Simulation summary

* HfO$_2$ in the polar orthorhombic Pca2_1 structure doped with Sn at 6.25% of cation sites and containing uncompensated O vacancies at 1.56% of O sites, zero stress, one Hf$_{30}$Sn$_2$O$_{63}$ SQS supercell, best unconstrained minimum-energy path found for switching 32 f.u.: DFT-PBEsol (remark: not checked against measurements; the path passes a structure below both polar states; the saddle is unconfirmed; a path that begins at a vacancy wasn't tried) switching barrier 63.9 meV per formula unit
* charge-compensated Al/Si co-doped polar orthorhombic Hf$_{0.5}$Zr$_{0.5}$O$_2$ (Pca2_1) with Al on 6.25% and Si on 3.12% of cation sites and vacancies on 1.56% of O sites, unstressed, a single quasi-random Zr$_{15}$Hf$_{14}$Al$_2$SiO$_{63}$ supercell, uniform P reversal in which polar and spacer layers trade places: r2SCAN+rVV10 (remark: not checked against measurements; the polar phase is strongly distorted) switching barrier 25.9 meV per formula unit, energy of the reversed state relative to the start, with the dopants left in place 19.4 meV per formula unit, spontaneous polarization (half the charge switched along c) 32.8 μC/cm²
* wurtzite AlN with Sc on 8.33% of the cation sites, (0001) film at +3% biaxial strain, one quasi-random Al44Sc4N48 cell, uniform polarization reversal through the layered hexagonal structure: HSE06 on r2SCAN+rVV10 geometries (remark: not checked against measurements) switching barrier 168.6 meV per formula unit
* charge-compensated Al/Sc co-doped polar orthorhombic HfO$_2$ (Pca2_1) with Al on 3.12% and Sc on 3.12% of cation sites and vacancies on 1.56% of O sites, fully relaxed, one Hf$_{30}$AlScO$_{63}$ SQS, uniform switching through the tetragonal P4_2/nmc structure: r2SCAN+rVV10 (remark: not checked against measurements) switching barrier 67.4 meV per formula unit, energy of the reversed state relative to the start, with the dopants left in place 19.0 meV per formula unit, spontaneous polarization (half the charge switched along c) 49.5 μC/cm²